Computed values

GaScO3 (space group C2/m)
functional: SevenNet-0+D3(BJ) (machine-learned potential)
remark: without LO-TO splitting
highest optical phonon frequency at Γ: 704 cm⁻¹

TiMoIr3Co3 (space group P-4m2), +1% biaxial strain in the (001) plane
functional: PW91
electronic density of states near the Fermi level (within about 0.2 eV): 0.683 states/eV per atom

BiSb3Te6, 2D form
functional: MACE-MPA-0+D3(BJ) (machine-learned potential)
E_form: -0.1 eV/atom

B3NAsSb (space group P3m1)
functional: PBE
mean atomic volume: 13 Å³ per atom